First-principles data

According to DFT (r2SCAN), Cu$_{3}$AsTe$_{4}$ [I$\bar{4}$2m, tetragonal] has an enthalpy of formation of -0.06 eV/atom. At the hybrid DFT (HSE06) level, Se$_{6}$S [C2, monoclinic] shows an enthalpy of formation of 0.01 eV/atom. At the r2SCAN+rVV10 level, Ag2HgGeSe3S [Cm] shows an enthalpy of formation of -0.23 eV/atom. According to DFT (r2SCAN), IrSnBr$_{5}$ [P2$_{1}$2$_{1}$2$_{1}$, orthorhombic] (NSP calculation) has an enthalpy of formation of -0.60 eV/atom. According to DFT (r2SCAN), BaRuRhGe2 [I-4m2] has an enthalpy of formation of -0.69 eV/atom. According to DFT (r2SCAN), PaAlBr$_{8}$ [Pm, monoclinic] has an enthalpy of formation of -1.45 eV/atom. According to rev-vdW-DF2, BiPdTa$_{6}$Se [P4mm, tetragonal] has an enthalpy of formation of -0.22 eV/atom. According to vdW-DF-cx, GeS2 [P63mc] has an enthalpy of formation of -0.29 eV/atom. As measured, GeS2 (phase not stated) has a formation enthalpy of -125.4 kJ/mol (298 K). According to DFT (r2SCAN), Th$_{7}$Ge$_{2}$S$_{6}$ [Fm$\bar{3}$m, cubic] has an enthalpy of formation of -1.78 eV/atom. According to DFT (r2SCAN), Ga$_{5}$Mn$_{2}$ [P4/mbm, tetragonal] has an enthalpy of formation of -0.15 eV/atom. According to rev-vdW-DF2, Y$_{2}$Te$_{2}$S [R$\bar{3}$m, rhombohedral] has an enthalpy of formation of -1.59 eV/atom. At the r2SCAN+U level, Fe$_{2}$MgLa$_{4}$O$_{12}$ [R$\bar{3}$, rhombohedral] shows an enthalpy of formation of -2.79 eV/atom. According to DFT (r2SCAN), Zn$_{2}$Ru$_{3}$Si [P$\bar{3}$m1, trigonal] has an enthalpy of formation of -0.21 eV/atom. According to r2SCAN+rVV10, ZnSi$_{2}$CN$_{2}$ [P6$_{3}$mc, hexagonal] has an enthalpy of formation of -0.76 eV/atom. At the DFT (r2SCAN) level, Fe$_{12}$B$_{4}$As$_{3}$ [P4$_{2}$/mmc, tetragonal] shows an enthalpy of formation of -0.11 eV/atom. At the hybrid DFT (HSE06) level, RhSn12Ge3O31Cl [Fmm2] shows an enthalpy of formation of -1.55 eV/atom. At the DFT (PBEsol) level, Sn$_{2}$CuPd$_{5}$ [Pbam, orthorhombic] shows an enthalpy of formation of -0.48 eV/atom. At the DFT (r2SCAN) level, GaCo$_{11}$ [P4/mmm, tetragonal] shows an enthalpy of formation of -0.01 eV/atom. According to r2SCAN+rVV10, Ag2S [Pn-3m] has an enthalpy of formation of 0.00 eV/atom. Experiment gives Ag2S (β, acanthite, P21/c) a formation enthalpy of -0.11 eV/atom. At the DFT (r2SCAN) level, Sc$_{23}$CuSe$_{24}$S$_{24}$ [P1, triclinic] shows an enthalpy of formation of -1.62 eV/atom. According to HSE06+D3, InNHCl [Pm] has an enthalpy of formation of -0.58 eV/atom. According to DFT (r2SCAN), Sm$_{3}$Sb$_{5}$O$_{12}$ [I$\bar{4}$3m, cubic] has an enthalpy of formation of -2.38 eV/atom. According to DFT (r2SCAN), Co$_{2}$La [P6/mmm, hexagonal] has an enthalpy of formation of 0.01 eV/atom. According to DFT (r2SCAN), LaB2C [Pmma] has an enthalpy of formation of -0.46 eV/atom.